otherwise clean GaAs(001) with the α variant of the centred 4×4 reconstruction, reaction AsH3(g) + Cl* → AsH2* + HCl(g) (exchange with a surface group; the molecule's H atom bonds to the surface group's Cl atom, and the rest of the molecule stays on the surface) at a surface Ga atom, H-capped neighbouring As, middle dimer of the block, lateral cell 1.28 nm² / rev-vdW-DF2//r2SCAN+rVV10 (remark: not checked against measurements; includes a rearrangement after desorption) / product desorption energy -0.17 eV